tetragonal Li2PtH4 (space group I4/mmm, no. 139) / HSE06@PBE / theoretical band gap: 2.7 eV
monoclinic Ge2CO6 (space group C2, no. 5) / PBEsol / theoretical band gap: 3.7 eV
orthorhombic Ru2Si (space group Pnma, no. 62) / PBEsol / density: 9.906 g/cm³ / mean distance to the nearest neighbour: 2.438 Å / lattice constant a: 5.235 Å / lattice constant b: 3.994 Å / lattice constant c: 7.383 Å / mean distance from the Ru site to its 13 nearest neighbours: 2.689 Å [measured: density = 9.749 g/cm³ (X-ray)]
hexagonal Co8SiGe3 (space group P-6m2, no. 187), external pressure of 7.5 GPa / LDA / density of states within about 0.4 eV of the Fermi level: 1.204 states/eV per atom